We ran LAK on r²SCAN geometries on an O atom (of a hydroxyl; neighbours Zn at 1.93 Å (which has 4 O), Zn at 1.94 Å (4 O); H at 0.980 Å; 0.98 Å from the defect) at interstitial H (charge -1; as a hydroxyl; nearest metals Zn at 2.5 Å, Zn at 2.6 Å, Zn at 2.7 Å, In at 2.9 Å and Zn at 3.2 Å) in amorphous In-Zn oxide (In:Zn = 1:1) (remark: such values missed their lab check; a learned potential made the glass; it may ionize in a larger cell; metals trap two of the electrons, and in HSE06 such forms are almost never as stable as charge +1; the sign means little, as η is near 1) and found that its ¹⁷O quadrupolar coupling constant C_Q is 6.06 MHz and its EFG asymmetry parameter η is 0.96.